Calculated properties

r2SCAN+rVV10 run on clean Si(001)-2×1, gain peak (mostly the symmetric Ge-H stretch of GeH3 bonded to Ge) in the infrared difference spectrum (after less before, reacting groups only, field normal to the surface, 20 cm-1 line width) of the step GeH4(g) → GeH3* + H* (at neighbouring atoms of two dimers in one row (bare Ge and bare Ge)), 2.4 nm² cell (remark: not checked against measurements; this method's intensities are noisy on Si and Ge, and weak ones by twofold or more; the product may have lower forms) finished: infrared intensity gained (per cell, as that of one line of the same height) = 20 km/mol
r2SCAN+rVV10 run on amorphous SiO2 with a surface OH density of 4.1 nm⁻², gain peak (mostly the bend of OH bonded to Si) in the infrared difference spectrum (after less before, reacting groups only, field normal to the surface, 20 cm-1 line width) of the step O-H* + SiMe3Cl → O-SiMe3* + HCl, cell covering 1.5 square nanometres (remark: not checked against measurements; one small patch, and a learned potential made the glass; the product may have lower forms) finished: infrared intensity gained (per cell, as that of one line of the same height) = 48 km/mol